Within hybrid DFT (HSE06), the (100) InTi3 surface in Pmmn (11.8-Å-thick slab) is found to have an electronic density of states near the Fermi level (within about 0.2 eV) of 0.547 states/eV per atom. Within PET-MAD-S 1.6 (machine-learned potential), RhIr13Ti2 in Amm2 (large pair separation) is found to have a defect pairing energy (negative when pairing is favourable) of 0.027 eV. A neutral Se-on-Te antisite defect (SeTe) (site 1 of 2) in Te3Se4 in C2/m (35-atom cell, Te-rich growth conditions) was studied in r2SCAN+D3(BJ)-ATM (remark: doubtful: it includes the strain energy of another functional's geometry), where its E_form equals 0.09 eV. Within DFT-PBEsol, a Br-for-Se substitution (BrSe) in a sheet of ZnSnSSe (Br doping level: 11.1%) is found to have a work function of 4.21 eV. Within PET-MAD-S 1.6 (machine-learned potential), Ra substituting for K in K2Te3 in Pnma (1 in 16) is found to have an energy of substitution of -1.23 eV. Within hybrid DFT (HSE06), FeZr3 in Cmcm is found to have a calculated energy band gap of 0.00 eV. Within r2SCAN+rVV10, a two-dimensional (2D) nanosheet of GaYI4 in C2/m (3 layers thick) is found to have a hole eff. mass (directional harmonic avg.) of 0.491 mₑ. the (100) Pt3CaSi surface in I4mm (8.0-Å-thick slab) was studied in HSE03, where its E_surf equals 1.42 J/m². A neutral O-site vacancy (VO) (site 1 of 8) in NbTa2SbO10 in Cm (28-atom supercell) was studied in HSE06@PBE, where its calculated largest gap near E_F equals 3.860 eV and its calculated energy separation between the highest filled and lowest empty states equals 3.860 eV. ordered Ba0.5Sr0.25Ca0.25 in F-43m was studied in r2SCAN+SOC, where its ΔE_f equals 0.01 eV/atom. the (101) GaRu4Sc5 surface in P4/mmm (9.4-Å-thick slab) was studied in hybrid DFT (HSE06), where its electronic density of states near the Fermi level (within about 0.2 eV) equals 0.454 states/eV per atom. the (101) PtTa surface in P4/mmm (18.4-Å-thick slab) was studied in HSE12s, where its calculated energy band gap equals 0.00 eV. In the lab, bulk PtTa (phase not stated) shows a band gap of 0 eV (a metal, no gap).